{"compound": "titanium silicide (TiSi2)", "space_group": "Cmcm", "system": "lithium-for-silicon substitution, most stable of the symmetry-inequivalent sites", "method": "PBEsol on r2SCAN geometries", "remark": "not checked against measurements", "Li impurity formation energy, referenced to bulk Li and bulk Si [eV]": 0.37}
{"compound": "NiSi2", "space_group": "Fm-3m", "system": "Mo on Ni's site, rich limits set by the pure elements or spontaneous vacancies, ignoring other compounds", "method": "RPBE on r2SCAN geometries", "remark": "not checked against measurements", "solution energy of Mo under Ni-rich conditions, relative to bulk Mo [eV]": 1.60, "solution energy of Mo under Si-rich conditions, relative to bulk Mo [eV]": 0.66}
{"compound": "RhAl intermetallic", "space_group": "Pm-3m", "system": "tungsten-for-aluminum substitution, rich limits from the elemental reference phases or the onset of spontaneous vacancy formation, neglecting secondary compound phases", "method": "RPBE on r2SCAN geometries", "remark": "not checked against measurements", "solution energy of W under Rh-rich conditions, relative to bulk W [eV]": 1.69, "solution energy of W under Al-rich conditions, relative to bulk W [eV]": 3.27}
{"compound": "NbSi2", "space_group": "P6222", "system": "Ag on Si's site", "method": "r2SCAN meta-GGA", "remark": "not checked against measurements", "Ag impurity formation energy, referenced to bulk Ag and bulk Si [eV]": 2.25}
{"compound": "an extra Ni atom in phosphosilicate glass with one P to eight Si", "system": "charge -1, Fermi level at mid-gap, mean over cells' lowest sites", "method": "HSE06 on r2SCAN geometries", "remark": "not checked against measurements; the glass is a bond-switching model", "formation energy with μ_Ni set to the energy of an isolated Ni atom [eV]": -0.29}
{"compound": "titanium aluminum nitride (TiAlN2)", "space_group": "I4_1/amd", "system": "sulfur trapped by the nitrogen vacancy, S next to 3 Al, 3 Ti and 2 N, vacancy formation included, S from S2 gas, removed N referenced to the pure element", "method": "r2SCAN+rVV10 on rescaled r2SCAN geometries", "remark": "not checked against measurements", "heat of solution without zero-point correction [eV]": 3.32, "solution energy E_sol with r²SCAN ZPE [eV]": 3.38}
{"compound": "vitreous As2Se3", "system": "one CO molecule, guest in the most stable position of one cell, its centre 2.7 Å from the nearest atom of the empty glass, nearest guest–host pair C–As at 2.76 Å", "method": "r2SCAN on r2SCAN+rVV10 geometries", "remark": "not checked against measurements; a learned potential made the glass", "binding energy of the dissolved species in the host (free gas as zero, negative if bound) [eV]": 0.15}
{"compound": "titanium carbide (TiC)", "space_group": "Fm-3m", "system": "rhodium-for-carbon substitution, rich limits from the elemental reference phases or the onset of spontaneous vacancy formation, neglecting secondary compound phases", "method": "RPBE on r2SCAN geometries", "remark": "not checked against measurements", "solution energy of Rh under Ti-rich conditions, relative to bulk Rh [eV]": 4.26, "solution energy of Rh under C-rich conditions, relative to bulk Rh [eV]": 4.76}
{"compound": "Mo2C", "space_group": "Pbcn", "system": "K on Mo's site", "method": "PBEsol on r2SCAN geometries", "remark": "not checked against measurements", "K impurity formation energy, referenced to bulk K and bulk Mo [eV]": 6.00}
{"compound": "interstitial Ta in a-SiCN:H with 39 at.% H", "system": "net charge +3, Fermi energy at midgap, cell average over ground-state sites", "method": "PBEsol on r2SCAN geometries", "remark": "not checked against measurements; the glass is a bond-switching model; an electronic state is unsure; the glass settled further in some cells", "solution energy with respect to elemental bulk Ta [eV]": 5.65, "formation energy with μ_Ta set to the energy of an isolated Ta atom [eV]": -3.28}
{"compound": "hafnium nitride (HfN)", "space_group": "Fm-3m", "system": "germanium-for-nitrogen substitution", "method": "PBEsol on r2SCAN geometries", "remark": "not checked against measurements", "solution energy of Ge relative to bulk Ge and N2 [eV]": 6.35}
{"compound": "W2C", "space_group": "P-31m", "system": "N trapped at a vacancy of C, the lowest of the inequivalent C sites, N next to 6 W, including the vacancy's formation, N taken from N2 gas, removed C referred to the pure element", "method": "PBEsol on rescaled r2SCAN geometries", "remark": "not checked against measurements", "heat of solution without zero-point correction [eV]": -0.34, "solution energy E_sol with r²SCAN ZPE [eV]": -0.32}
{"compound": "amorphous MgAl2O4", "system": "one triplet O2 molecule, at one cell's lowest site, centred 2.47 Å from the nearest atom of the undisturbed glass, closest contact O to Al 2.32 Å", "method": "rev-vdW-DF2 on r2SCAN+rVV10 geometries", "remark": "not checked against measurements; a learned potential made the glass; the search can miss sites where the gas takes an electron or reacts; the gas is partly an ion, which semilocal DFT favours", "binding energy of the dissolved species in the host (free gas as zero, negative if bound) [eV]": 1.22}
{"compound": "Mo3Al intermetallic", "space_group": "Pm-3n", "system": "silicon-for-molybdenum substitution, rich limits from the elemental reference phases or the onset of spontaneous vacancy formation, neglecting secondary compound phases", "method": "RPBE on r2SCAN geometries", "remark": "not checked against measurements", "solution energy of Si under Mo-rich conditions, relative to bulk Si [eV]": 0.99, "solution energy of Si under Al-rich conditions, relative to bulk Si [eV]": 0.69}
{"compound": "MoP", "space_group": "P-6m2", "system": "interstitial Pd", "method": "RPBE on r2SCAN geometries", "remark": "not checked against measurements", "Pd defect formation energy (reference: elemental bulk Pd) [eV]": 4.93}
{"compound": "vitreous GeSe", "system": "one N2 molecule, guest in the most stable position of one cell, its centre 3.34 Å from the nearest atom of the empty glass, nearest guest–host pair N–Ge at 3.35 Å", "method": "r2SCAN on r2SCAN+rVV10 geometries", "remark": "not checked against measurements; a learned potential made the glass", "binding energy of the dissolved species in the host (free gas as zero, negative if bound) [eV]": 0.04}
{"compound": "zirconium carbide (ZrC)", "space_group": "Fm-3m", "system": "lithium interstitial", "method": "r2SCAN meta-GGA", "remark": "not checked against measurements", "Li defect formation energy (reference: elemental bulk Li) [eV]": 3.13}
{"compound": "Be interstitial in a-NbN", "system": "relaxation started from the biggest holes in the network, averaged over sites", "method": "r2SCAN meta-GGA", "remark": "not checked against measurements; a learned potential made the glass; the glass settled further at some sites", "solution energy with respect to elemental bulk Be [eV]": -0.26}
{"compound": "tantalum nitride (TaN)", "space_group": "P-6m2", "system": "antimony-for-nitrogen substitution", "method": "RPBE on r2SCAN geometries", "remark": "not checked against measurements", "solution energy of Sb relative to bulk Sb and N2 [eV]": 10.17}
{"compound": "Ti3SiC2", "space_group": "P6_3/mmc", "system": "antimony-for-silicon substitution", "method": "RPBE on r2SCAN geometries", "remark": "not checked against measurements", "Sb impurity formation energy, referenced to bulk Sb and bulk Si [eV]": 0.43}
{"compound": "tantalum carbide (TaC)", "space_group": "Fm-3m", "system": "sodium-for-tantalum substitution, rich limits from the elemental reference phases or the onset of spontaneous vacancy formation, neglecting secondary compound phases", "method": "r2SCAN meta-GGA", "remark": "not checked against measurements", "solution energy of Na under Ta-rich conditions, relative to bulk Na [eV]": 1.95, "solution energy of Na under C-rich conditions, relative to bulk Na [eV]": 1.32}
{"compound": "Mo interstitial in a-MgAl2O4", "system": "net charge +3, Fermi energy at midgap, cell average over ground-state sites", "method": "HSE06 on r2SCAN geometries", "remark": "not checked against measurements; a learned potential made the glass", "formation energy with μ_Mo set to the energy of an isolated Mo atom [eV]": -3.28}
{"compound": "nickel silicide (Ni2Si)", "space_group": "Pnma", "system": "bromine trapped by the silicon vacancy, Br coordination: 10 Ni, incl. E_f(V_Si) vs. elemental Si, Br source: HBr, H2 released", "method": "PBEsol on rescaled r2SCAN geometries", "remark": "not checked against measurements", "heat of solution without zero-point correction [eV]": 4.73, "solution energy E_sol with r²SCAN ZPE [eV]": 4.73}
{"compound": "Mo interstitial in a-Zn2SiO4", "system": "net charge +3, Fermi energy at midgap, cell average over ground-state sites", "method": "PBEsol on r2SCAN geometries", "remark": "not checked against measurements; a learned potential made the glass", "solution energy with respect to elemental bulk Mo [eV]": 0.11}
{"compound": "ScAl intermetallic", "space_group": "Pm-3m", "system": "cadmium-for-scandium substitution", "method": "RPBE on r2SCAN geometries", "remark": "not checked against measurements", "Cd impurity formation energy, referenced to bulk Cd and bulk Sc [eV]": 1.18}
{"compound": "TiB2", "space_group": "P6/mmm", "system": "Ge on Ti's site", "method": "optB86b-vdW on r2SCAN geometries", "remark": "not checked against measurements; may not be converged with the cell's size", "Ge impurity formation energy, referenced to bulk Ge and bulk Ti [eV]": 7.10}
{"compound": "rhodium silicide (RhSi)", "space_group": "Pnma", "system": "palladium interstitial", "method": "RPBE on r2SCAN geometries", "remark": "not checked against measurements; it pushes an atom of Rh off its site", "Pd defect formation energy (reference: elemental bulk Pd) [eV]": 2.61}
{"compound": "IrAl", "space_group": "Pm-3m", "system": "Sn on Ir's site", "method": "RPBE on r2SCAN geometries", "remark": "not checked against measurements; may not be converged with the cell's size", "Sn impurity formation energy, referenced to bulk Sn and bulk Ir [eV]": 4.53}
{"compound": "Ta", "space_group": "P42/mnm", "system": "interstitial Pd", "method": "RPBE on r2SCAN geometries", "remark": "not checked against measurements", "Pd defect formation energy (reference: elemental bulk Pd) [eV]": 2.44}
{"compound": "an extra Ni atom in amorphous Ga2O3", "system": "charge +2, Fermi level at mid-gap, mean over cells' lowest sites", "method": "r2SCAN+rVV10 on r2SCAN geometries", "remark": "not checked against measurements; a learned potential made the glass", "solution energy with respect to elemental bulk Ni [eV]": -1.33, "formation energy with μ_Ni set to the energy of an isolated Ni atom [eV]": -6.18}
{"compound": "Mo3Si", "space_group": "Pm-3n", "system": "Pd on Si's site, rich limits set by the pure elements or spontaneous vacancies, ignoring other compounds", "method": "PBEsol on r2SCAN geometries", "remark": "not checked against measurements", "solution energy of Pd under Mo-rich conditions, relative to bulk Pd [eV]": 0.05, "solution energy of Pd under Si-rich conditions, relative to bulk Pd [eV]": 1.53}
{"compound": "interstitial Pd in a-SiCN:H with 39 at.% H", "system": "net charge +2, Fermi energy at midgap, cell average over ground-state sites", "method": "r2SCAN meta-GGA", "remark": "not checked against measurements; the glass is a bond-switching model; the glass settled further in some cells", "solution energy with respect to elemental bulk Pd [eV]": 4.15, "formation energy with μ_Pd set to the energy of an isolated Pd atom [eV]": 0.05}